Calculations on 4H-SiC, doped with 10^16.7 cm⁻³ Sc, grown at 2100 °C with anion share 1 and 10^−1 bar of hydrogen with r2SCAN (remark: hydrogen from H2 or its compound with the anion, whichever gives it the lower chemical potential) yield a log10 of the holes per cm³ of 15.06, an acceptor level of 0.357 eV and a supersaturation of -0.706 eV.